amorphous Ga-Zn oxide (Ga:Zn = 1:1), Ga atom (bonded to 4 O; 3.65 Å from the defect) at an O vacancy (charge 0; the missing O was bonded to 2 Ga and 1 Zn; nearest metals Ga at 1.5 Å, Ga at 1.6 Å, Zn at 2.3 Å, Zn at 3.3 Å and Ga at 3.6 Å) by LAK on r²SCAN geometries (remark: such values missed their lab check; a learned potential made the glass) -> quadrupole coupling C_Q of ⁷¹Ga 16.0 MHz
fifth transition state in the aqueous cleavage of the B-N bond of B(NH2)2-NHB(NH2)2 (a cluster model of boron nitride) by HF with H3O⁺, 3 further explicit waters, etchant at 1 mol/L, its parts already together, associative path; at this point: B-N breaks by B3LYP-D4/C-PCM -> B-N distance (bond to the leaving group) 2.459 Å, magnitude of the imaginary frequency 102 cm-1